Simulation summary

## Hf2Ni (I4/mcm)
DFT (r2SCAN) results
phonon energy ħω below which 50% of the resistivity ρ(77 K) arises: 8.8 meV

## CrB-type ThRu
DFT (r2SCAN) results
phonon energy ħω below which 50% of the resistivity ρ(77 K) arises: 9.7 meV

## SrRh6As4 (P-6m2)
DFT (r2SCAN) results
phonon energy ħω below which 50% of the resistivity ρ(77 K) arises: 13 meV

## Sm2Pd2Pb (P4/mbm)
DFT (r2SCAN) results
phonon energy ħω below which 50% of the resistivity ρ(77 K) arises: 8.5 meV